Calculated properties

Task: estimate the rev-vdW-DF2 result for the (110) surface of Pt3Pd2 (space group I4/mmm) (5.8 Å film) (remark: doubtful: it includes the strain energy of another functional's geometry).
Answer: surface energy per unit area 2.14 J/m²

Task: estimate the HISS result for the (100) surface of TaPd3 (space group Pmmn) (9.1 Å film).
Answer: work function 4.73 eV

Task: estimate the r2SCAN result for tetragonal YBiO4 (space group I41/amd) (remark: doubtful).
Answer: orientationally averaged effective hole mass (harmonic average) 1.303 m_e

Q: What does r2SCAN give for a substitutional Br impurity at the S site (BrS) (site 2 of 2) in monoclinic Y4AgSeS2 (space group P2/m) (1 in 8)?
A: The average DOS within approximately ±0.4 eV of the Fermi level is 0.513 states/eV per atom.

Task: estimate the PBEsol result for the (101) surface plane of tetragonal La3Ag2Zn (space group P4/mmm) (10.6 Å film).
Answer: work function 3.09 eV

Task: estimate the r2SCAN+rVV10 result for a substitutional Fe impurity at the Ir site (FeIr) in tetragonal Cs2IrClBr5 (space group I4mm) (1 in 4).
Answer: energy of substitution -0.85 eV

Task: estimate the HSE06 result for the (110) surface of InGa2Al2N5 (space group I4mm) (6.4 Å film).
Answer: mean nearest-neighbor separation 1.994 Å, slab thickness between the outermost nuclei 4.747 Å and minimum distance between any two atoms 1.928 Å

Task: estimate the r2SCAN result for rhombohedral In5N4P (space group R3m).
Answer: atomic volume 17.3 Å³ per atom

Q: What does BEEF-vdW give for tetragonal ZrPd2Zn2 (space group P4/mbm) (remark: doubtful)?
A: The average DOS within approximately ±0.2 eV of the Fermi level is 0.633 states/eV per atom.

Q: What does PBEsol give for tetragonal Ca2PoTe (space group P4/mmm)?
A: The calculated E_g is 1.28 eV.

Task: estimate the PBEsol result for a substitutional Nb impurity at the Mg site (NbMg) in pyrite-type MgO2 (1 in 8).
Answer: calculated highest occupied to lowest unoccupied eigenvalue gap 0.862 eV

Task: estimate the r2SCAN result for the (100) surface plane of monoclinic Nb5V (space group C2/m) (19.4 Å film).
Answer: mean nearest-neighbor separation 2.739 Å, slab thickness between the outermost nuclei 17.58 Å and minimum distance between any two atoms 2.620 Å

Q: What does r2SCAN+D3(BJ)-ATM give for a substitutional Zr impurity at the Sc site (ZrSc) in trigonal Sc3RhGa3Si2 (space group P31m) (1 in 9)?
A: The energy of substitution is 0.33 eV.

Task: estimate the HSE06 result for a substitutional Al impurity at the Ga site (AlGa) in trigonal LaPdGa (space group P31m) (1 in 9).
Answer: average DOS within approximately ±0.4 eV of the Fermi level 0.505 states/eV per atom

Q: What does HSE06 give for a two-dimensional (2D) nanosheet of AuInTe2?
A: The electron affinity (EA) is 3.68 eV.

Task: estimate the r2SCAN+SOC result for the (110) surface plane of orthorhombic WRhPt (space group Imm2) (8.9 Å film).
Answer: calculated E_g 0.00 eV